Calculated properties

A surface Si atom (bonded to 4 O, and to N of the adsorbate; 1.2 Å below the adsorbate-free surface's top heavy atom) beside intact adsorbed HfCp(NMe2)3 on amorphous SiO2 surface with F at an areal density of 4.1 atoms/nm² (θ = 0.69 nm⁻²) was studied in r2SCAN+rVV10 (remark: one small patch, and a learned potential made the glass; the surface is metastable, as it has a lower form), where its shortest bond length Si-O equals 1.67 Å, its longest bond length Si-O equals 1.81 Å and its bond length Si-N (to the adsorbate) equals 1.86 Å.